| Formula | Space group | System | Method | Remark | Conduction-band effective mass [m₀] |
|---|---|---|---|---|---|
| HfZrGe2O8 | #82 | - | GGA-PBE | - | 0.83 |
| In4Te2SeS | #6 | nanosheet, 2 monolayers | DFT-LDA | - | 0.16 |
| Sr2ZrSnO6 | I4/m | - | DFT-LDA | - | 0.50 |
| In4Se3S | #6 | - | GGA-PBEsol | - | 0.17 |
| Hf3SnC4 | #215 | - | GLLB-SC | - | 0.33 |
| GeCN2O | #9 | - | GGA-PBEsol | - | 0.76 |
| TaSbNbAsO10 | #38 | - | GGA-PBE | - | 1.07 |
| MgSn3O4 | P21/m | - | WC | - | 0.33 |
| WMoO6 | #6 | - | r²SCAN | doubtful | 0.72 |
| Al4PSb2As | #25 | - | GGA-PBEsol | - | 0.16 |
| TiSnSiO6 | #1 | - | GGA-PBE | - | 1.13 |
| CaTiO3 | #148 | - | r²SCAN | doubtful | 2.84 |